hybrid DFT (HSE06) gives Mo at the In position complexed with an O self-interstitial in bixbyite In2O3 in Ia-3, cubic (charge 0, spin 1/2, on the In site with 6 O at a mean 2.19 Å, about C1 symmetry, nucleus: In with 6 O at 2.09 to 2.20 Å, 3.89 Å from the atom with the most spin) an e²Qq/h of ¹¹⁵In of 143 MHz, an EFG asymmetry parameter η of 0.72, an atomic spin population (Voronoi partitioning) of 0.004 electrons, a s contribution to the site's PAW-sphere spin magnetisation of 0.002 electrons, a Np↑ − Np↓ in the atom's PAW sphere of 0.001 electrons and a d-orbital spin population in the atom's PAW sphere of 0.001 electrons.